## Si(111) with H termination away from the reaction site, reaction SiH3Cl(g) → SiH2Cl* + H* (dissociative adsorption) at two neighbouring top atoms (bare Si and bare Si), periodic surface cell, 1.15 nm²
r2SCAN+rVV10 results
zero-point energy correction to the activation energy from the adsorbed state: -0.05 eV
ΔZPE of the transition state relative to the separated reactants: -0.04 eV
change in the pre-reaction adsorption energy on including ZPE: 0.01 eV
change in the product's energy relative to the separated reactants on including ZPE: 0.04 eV

## clean AlN (101̄0) facet, reaction N2H4(g) → N2H3* + H* (dissociative adsorption; N2H3 goes to the Al atom and H to the N atom) at two bonded surface atoms (bare Al and bare N), periodic surface cell, 1.23 nm²
r2SCAN+rVV10 results
zero-point energy correction to the activation energy from the adsorbed state: -0.10 eV
ΔZPE of the transition state relative to the separated reactants: -0.02 eV
change in the pre-reaction adsorption energy on including ZPE: 0.08 eV
change in the product's energy relative to the separated reactants on including ZPE: 0.07 eV

## surface-fluorinated rutile TiO₂(110) with F coverages of 5.2 nm⁻² (terminal) and 5.2 nm⁻² (bridging), etch step *TiF2 + HF(g) → *TiF2-F + H (on 1 O) (HF splitting its H-F bond), initial-state bond distances from one Ti at the site: 1.86, 1.90, 1.90 and 2.02 Å to O, 1.97 and 1.97 Å to F, surface cell of 1.15 nm²
r2SCAN+rVV10 results
remark: sensitive to the slab's thickness; the surface is metastable, as it has a lower form
zero-point correction to the activation barrier from the adsorbed state: -0.04 eV
zero-point correction to the apparent activation barrier, measured from the separated reactants: 0.03 eV
ZPE contribution to the adsorption energy of the unreacted adsorbed state: 0.06 eV
zero-point correction to ΔE_r, infinitely separated reactants to product: 0.14 eV

## Ge(001)-(2×1):H surface, apart from the reacting sites, reaction SiH2Cl2(g) → SiH2Cl* + Cl* (dissociative adsorption) at the two atoms of one dimer (bare Ge and bare Ge), periodic surface cell, 2.56 nm²
r2SCAN+rVV10 results
zero-point energy correction to the activation energy from the adsorbed state: -0.02 eV
ΔZPE of the transition state relative to the separated reactants: -0.01 eV
change in the pre-reaction adsorption energy on including ZPE: 0.01 eV
change in the product's energy relative to the separated reactants on including ZPE: 0.01 eV

## bare monoclinic HfO2(001), etch step Br2(g) → Br (on 1 Hf and 1 O) + Br (on 2 Hf) (Br2 breaking its Br-Br bond), 1.06 nm² cell
r2SCAN+rVV10 results
remark: the saddle covers only a later part of the step; the surface is metastable, as it has a lower form
zero-point correction to the activation barrier from the adsorbed state: -0.02 eV
zero-point correction to the apparent activation barrier, measured from the separated reactants: 0.01 eV

## β-Si3N4(0001) with 6.0 NH2 and 6.0 NH per nm², reaction Hf-N-H* + Si2Cl6 → Hf-N-Si(SiCl3)Cl2* + HCl (next cycle's ligand exchange; following N-H* + HfCl4 → N-HfCl3* + HCl and then N-HfCl3* + NH3 → N-HfCl2(NH2)* + HCl and then N-HfCl2(NH2)* + NH3 → N-HfCl(NH2)2* + HCl and then N-HfCl(NH2)2* + NH3 → N-Hf(NH2)3* + HCl; the grafted Hf is bonded to one N and two NH2 of the surface; SiCl3 = trichlorosilyl), 1.50 nm² cell
r2SCAN+rVV10 results
zero-point energy correction to the activation energy from the adsorbed state: -0.05 eV
ΔZPE of the transition state relative to the separated reactants: 0.05 eV
change in the pre-reaction adsorption energy on including ZPE: 0.09 eV
zero-point correction to ΔE_rxn, from the separated reactants to the separated products: -0.12 eV

## (2×1) phase of Cl-covered Si(001), reaction SiCl2(g) + Cl* → SiCl3* (insertion in a surface bond) at a surface Ge atom next to Si, periodic surface cell, 2.36 nm²
r2SCAN+rVV10 results
zero-point energy correction to the activation energy from the adsorbed state: 0.00 eV
ΔZPE of the transition state relative to the separated reactants: 0.02 eV
change in the pre-reaction adsorption energy on including ZPE: 0.02 eV
change in the product's energy relative to the separated reactants on including ZPE: 0.07 eV

## amorphous SiO₂ surface with a coverage of 4.1 OH/nm², etch step (*O)2SiF2 + CF2(g) → (*O)SiF2-CF2-*O (CF2 inserting into the Si-O back bond; once the site has reacted with 1 HF), site with one Si having initial d(Si–F) = 1.57, 1.58 Å and d(Si–O) = 1.59, 1.61 Å, breaking the 1.61 Å bond, cell area 1.45 nm²
r2SCAN+rVV10 results
remark: one patch of a glass that a learned potential made; one site of one small amorphous model; the surface is metastable, as it has a lower form
ZPE correction to the activation energy from the adsorbed state: 0.02 eV
ZPE(TS) − ZPE(separated reactants): 0.06 eV
ZPE(adsorbed reactant state) − ZPE(separated reactants): 0.05 eV
zero-point term in the energy of reaction, referenced to the separated reactants: 0.11 eV

## bare Ru(0001), reaction F* + BF2* → BF3 (ligand's removal by a reducing agent's fragment; following BF3 → BF2* + F*; the grafted B is bonded to one Ru of the surface), 1.01 nm² cell
r2SCAN+rVV10 results
E_ZPE(TS) − E_ZPE(initial state): 0.00 eV
zero-point energy correction to the reaction energy to the separated products: 0.05 eV

## hydrogen-covered silicon (001)-2×1 surface with a single subsurface carbon atom immediately under the reacting site, reaction Si2H6(g) + H* → SiH3* + SiH4(g) (exchange with a surface group; the molecule's Si atom gives one of its own H atoms to the leaving group, and takes the surface's) at a surface Si atom, periodic surface cell, 2.36 nm²
r2SCAN+rVV10 results
zero-point energy correction to the activation energy from the adsorbed state: -0.05 eV
ΔZPE of the transition state relative to the separated reactants: -0.01 eV
change in the pre-reaction adsorption energy on including ZPE: 0.04 eV
zero-point correction to ΔE_rxn, from the separated reactants to the separated products: -0.02 eV

## clean Ge(001)-2x1, reaction SiH2Cl2(g) → SiHCl2* + H* (dissociative adsorption; SiHCl2 goes to the P atom and H to the Ge atom) at the two atoms of one dimer (bare Ge and bare P), periodic surface cell, 2.56 nm²
r2SCAN+rVV10 results
zero-point energy correction to the activation energy from the adsorbed state: -0.03 eV
ΔZPE of the transition state relative to the separated reactants: -0.02 eV
change in the pre-reaction adsorption energy on including ZPE: 0.01 eV
change in the product's energy relative to the separated reactants on including ZPE: 0.01 eV

## hydrogen-covered Ge₀.₈₇₅Sn₀.₁₂₅ (001) surface with 2×1 periodicity, apart from the reaction site, with in-plane lattice constrained to germanium (ε = −1.9%), reaction Ge2H6(g) → GeH3* + GeH3* (dissociative adsorption) at the two atoms of one dimer (bare Ge and bare Ge), periodic surface cell, 2.56 nm²
r2SCAN+rVV10 results
remark: one random arrangement of the alloy
zero-point energy correction to the activation energy from the adsorbed state: 0.01 eV
ΔZPE of the transition state relative to the separated reactants: 0.02 eV
change in the pre-reaction adsorption energy on including ZPE: 0.01 eV
change in the product's energy relative to the separated reactants on including ZPE: 0.02 eV